Calculated properties

Within HSE06, a (11-20) film of LaZrPd2Sb2 (about 9 Å thick (on the ordered crystal's own axes), with Lu for the outermost La) is found to have a work function φ of 4.1 eV. A sheet of VPt2SSe5 in Cm (2 layers) was studied in r²SCAN, where its largest local spin magnetic moment μ_spin equals 1.259 μB. Within LDA, a neutral O interstitial in GaB2P3 in Cm (24-atom cell, from the pure elements) (remark: doubtful: it includes the strain energy of another functional's geometry) is found to have an E_form of -2.4 eV. Within PBEsol, BRh6Sc2 in Fm-3m (remark: without LO-TO splitting) is found to have a highest-frequency Γ mode without LO–TO splitting of 630 cm^-1. Within PBEsol, CrIr2 in P-62m is found to have a lowest Γ-point phonon frequency excluding acoustic modes (imaginary reported as negative) of 100.2 cm^-1. A neutral In monovacancy (site 1 of 2) in AsGa6In2N7 in P3m1 (48-atom cell) was studied in r²SCAN (remark: doubtful: the moment doesn't fit the electron count, so bands are partly filled on this k-mesh), where its cell spin magnetic moment equals 1.957 μB and its largest local spin magnetic moment μ_spin equals 0.468 μB. Within r²SCAN, Cs3K3TeS2Se3 in R3 is found to have a volume of 41 Å^3/atom. The (110) face of Au2CuTe4 in C2/m (7.9 Å film) was studied in BEEF-vdW (remark: doubtful: it includes the strain energy of another functional's geometry), where its surface energy γ equals 0.1 J/m². A neutral Au vacancy in Fe2RhAu in P4/mmm (32-atom cell, from the pure elements) was studied in HSE06 (remark: doubtful: it includes the strain energy of another functional's geometry), where its E_form equals 1.6 eV. Bi substituting for S (site 2 of 4) in SrB2S4 in Cc (1 in 24) was studied in r²SCAN, where its cell spin magnetic moment equals 1 μB. Within mBEEF, the (110) surface of Sc2ZnAl in P4/mmm (9.3 Å film) is found to have an electronic DOS in a window of about ±0.2 eV centered on the Fermi energy of 0.809 states/eV per atom. The (100) face of Ge2HfO8Sn in Cmmm (9.7 Å film) was studied in PBEsol, where its surface energy γ equals 1.2 J/m². A Bi-on-Ge substitution in GeNTa3 in Cmcm (1 in 6) was studied in r²SCAN, where its ΔE_sub equals 3.1 eV. Within r²SCAN, a neutral Pd monovacancy (site 1 of 3) in FePd3 in I4/mmm (32-atom cell) is found to have an average displacement of first-nearest-neighbor atoms away from the defect site of -0.052 Å and a maximum host-atom displacement Δr_max of 0.116 Å. Ag3Y4Zn in P4/mmm was studied in PBEsol, where its electronic DOS in a window of about ±0.4 eV centered on the Fermi energy equals 0.860 states/eV per atom. Within LDA, LaLuO2Te in I4mm is found to have a volume of 19 Å^3/atom.